DFT results

Q: What does r2SCAN give for CsZnGa6 (R-3m, no. 166)?
A: The net magnetization is 0.0 Bohr magnetons per atom.

Task: estimate the r2SCAN+rVV10 result for KAg3S2 (P-3m1, no. 164).
Answer: net magnetization 0.0 Bohr magnetons per atom

Q: What does r2SCAN give for Hf2BeSi (Amm2)?
A: The net magnetization is 0.0 Bohr magnetons per atom.

Q: What does r2SCAN give for Li3AuTe2 (Pn-3m)?
A: The net magnetization is 0.0 Bohr magnetons per atom.

Q: What does r2SCAN+rVV10 give for Cd2PCl (I-42d, no. 122)?
A: The net magnetization is 0.0 Bohr magnetons per atom.

Q: What does r2SCAN give for Mn2FeCoNi (Cmcm, no. 63)?
A: The net magnetization is 0.0 Bohr magnetons per atom.

Task: estimate the r2SCAN result for Tb3Te4Br (Pnma, no. 62) (remark: 4f moments left out).
Answer: net magnetization 0.0 Bohr magnetons per atom

Task: estimate the r2SCAN+rVV10 result for GaS (R-3m, no. 166).
Answer: net magnetization 0.0 Bohr magnetons per atom